Calculated properties

Compound & Symmetry & System & Method & Remark & Result & measured \\
\hline
Cd$_{3}$Sn$_{3}$SeS$_{2}$Te$_{3}$ & Cm & - & rVV10 & - & density of states within about 0.4 eV of the Fermi level 0.154 states/eV per atom & - \\
PtRu$_{9}$ & P$\bar{6}$m2 & - & DFT-r2SCAN & - & volume 13.7 Å³ per atom & - \\
GaCu$_{2}$YO$_{4}$ & P$\bar{3}$m1 & - & DFT-PBEsol & - & volume 13.1 Å³ per atom & - \\
elemental rhodium (Rh) & P6$_{3}$/mmc & - & DFT-PBEsol & - & lattice constant a 2.676 Å; lattice constant c 8.727 Å; density 12.63 g/cm³; mean distance to the nearest neighbour 2.673 Å & Rh (ccp, Fm-3m): density = 12.41 g/cm³ (293 K) \\
Sn$_{3}$Au & Pm$\bar{3}$m & - & PET-MAD-S 1.6 (machine-learned potential) & - & longitudinal speed of sound in a polycrystal 2.735 km/s; transverse speed of sound in a polycrystal 1.014 km/s; elastic Debye temperature 119.0 K & - \\
Pb$_{4}$S$_{2}$SeTe & Pmm2 & - & DFT-r2SCAN & doubtful: it includes the strain energy of another functional's geometry & formation energy -0.56 eV per atom & - \\
disodium peroxide (NaO) & Pm$\bar{3}$m & - & MACE-MPA-0 (machine-learned potential) & - & energy relative to the P-62m structure 371.7 meV/atom & - \\
Zn$_{3}$Cd$_{2}$Mg$_{3}$S$_{8}$ & Cmm2 & at the lattice parameters of Mg$_{3}$Cd$_{2}$Zn$_{3}$Se$_{8}$ & DFT-r2SCAN & - & calculated band gap 2.19 eV & - \\
RbBr2F & P4/mmm & - & PET-MAD-S 1.6 (machine-learned potential) & - & bulk modulus 21 GPa & - \\
NbAg$_{3}$S$_{2}$Te$_{2}$ & Cmm2 & - & PET-OMat-S (machine-learned potential) & - & formation energy -0.27 eV per atom & - \\
Mg$_{2}$GeSiO$_{6}$ & R3 & under biaxial strain of +1% in the (0001) plane, other dimensions fixed & MACE-MPA-0 (machine-learned potential) & - & energy relative to the unstrained cell 2.967 meV/atom; mean in-plane stress, positive in tension 4.873 GPa & - \\
ZrTi3O8 & Immm & - & revTPSS & - & calculated smallest direct gap 2.183 eV & - \\